Simulation summary

crystal & space group & case & method & remark & electron effective mass [m_e] \\
\hline
Al1 B1 N2 & Pmm2 & - & revTPSS & - & 0.46 \\
Ga1 Li1 Pt1 Ti1 & F-43m & - & HSE12s & - & 3.08 \\
Cl6 Lu1 Na3 & R-3 & - & TASK & doubtful & 5.85 \\
C18H10S4 & P-1 & at 6 gigapascals & r2SCAN+D3(BJ) & - & 0.59 \\
SrBa2Te3 & P-3m1 & - & PBEsol & - & 0.35 \\
C14H14N4O4 & P-1 & at 1 gigapascals & r2SCAN+D3(BJ) & doubtful & 2.94 \\
ZnAl2Se2S2 & P-4 & - & PBEsol & - & 0.27 \\
Cl5 H1 Si2 & P21/c & at 1 gigapascals & r2SCAN+D3(BJ)-ATM & - & 2.18 \\